formula	symmetry	case	method	remark	average electron effective mass [m₀]
ordered Ba$_{0.75}$Sr$_{0.25}$O	Cmmm	-	MGGAC	doubtful	0.52
ordered In$_{0.25}$Al$_{0.75}$P$_{0.75}$Sb$_{0.25}$	Pmm2	-1% uniaxial strain along [001]	rSCAN	-	0.33
InSbS$_{3}$	P3m1	on the lattice of InSbSe3	rVV10	-	0.32
C7H9NO2S	P1	at 3 GPa	rev-vdW-DF2	-	1.93
CTe$_{2}$	Pa$\bar{3}$	-	rev-vdW-DF2	-	2.15
C$_{2}$H$_{4}$N$_{2}$S$_{2}$	P2$_{1}$/c	-	r2SCAN+D3(BJ)	-	1.29
Mg$_{5}$BeNiSe$_{8}$	Immm	-	HSE06	doubtful	0.40
AgAlSiO$_{4}$	I$\bar{4}$	-	PBEsol	-	0.44
In$_{4}$Al$_{3}$P$_{6}$As	R3m	-	PBEsol	doubtful	0.38
AlSiO$_{3}$	P$\bar{3}$1m	+1.5% biaxial strain in the (0001) plane, other dimensions held	GLLB-SC	doubtful	2.41
Ca3SO6	R-3	-	r2SCAN	-	0.90
ordered HfGe$_{0.5}$Si$_{0.5}$O$_{4}$	I$\bar{4}$	+1% biaxial strain in the (001) plane	r2SCAN	-	1.42